[DFT (PBE)] trigonal C₃Mo₃Sn₂Zr₂ in P3m1, No. 156, at 3 GPa: cell volume per atom = 17.7 Å^3/atom
[DFT (PBE)] beta-ClCu, (0001) in-plane biaxial strain of +1%: out-of-plane strain normal to (0001) = -0.993 %
[DFT (PBEsol)] tetragonal O₆SnSr₂Ti in P4/mmm, No. 123, at 2.5 GPa (remark: doubtful): average electron effective mass = 1.73 mₑ
[DFT (PBE)] NiCu3Al4 in Pmmm, +3.6% uniaxial strain along [100], other dimensions held: theoretical bandgap = 0.00 eV
[DFT (PBEsol)] thortveitite-type O₇Si₂Y₂, sheared by +3.38% between the [010] and [100] axes: directionally averaged hole effective mass (harmonic mean) = 2.608 mₑ
[DFT (r2SCAN)] NaV3NbO9 in Pmn21: highest spin moment of any atom = 1.080 Bohr magnetons
[GW (G0W0 from PBEsol)] rhombohedral ordered RuGe₀.₂₅Si₀.₇₅ in R3, No. 146: theoretical bandgap = 0.27 eV
[rev-vdW-DF2] rhombohedral ordered Ga₀.₅In₀.₅P₀.₅Sb₀.₅ in R3m, No. 160: theoretical bandgap = 0.00 eV
[PET-MAD-S 1.6 (machine-learned potential)] LiNbO3-type ZnGeO3 in R3c, +2% biaxial strain in the (0001) plane: cell volume per atom = 9.7 Å^3/atom
[DFT (PBE)] rock-salt GeSe in Fm-3m: ΔEf = -0.25 eV per atom; vs lab value: GeSe (Pnma): formation enthalpy -50.3 kJ/mol (298.15 K, fluorine combustion calorimetry)
[PET-OMat-S (machine-learned potential)] Nb3Mo3PtAl in Pmm2: cell volume per atom = 16.6 Å^3/atom
[DFT (PBE)] trigonal ordered Cs₀.₅K₀.₅I in P3̄m1, No. 164: lowest q = 0 optical phonon frequency ν_opt (minus sign if imaginary) = 42.62 cm-1, average electronic part of the relative permittivity = 2.768, long-wavelength index of refraction (isotropic average) = 1.664, birefringence (ne − no) = 0.018
[MS2] Cu3Au-type Ir₃Ta: near-Fermi-level density of states (DOS, window half-width ≈ 0.2 eV) = 0.324 states/eV per atom, average Fermi velocity = 6.462 10⁵ m/s
[DFT (PBE)] monoclinic BGa₃N₈Sc₄ in Pm, No. 6, at 6 GPa: cell volume per atom = 11.9 Å^3/atom
[DFT (PBE)] monoclinic Si₂TaTi in Pm, No. 6, at 2.5 GPa: near-Fermi-level density of states (DOS, window half-width ≈ 0.4 eV) = 0.531 states/eV per atom
[SevenNet-l3i5 (machine-learned potential)] monoclinic HfO₈Sn₃ in P2/m, No. 10: ΔEf = -2.12 eV per atom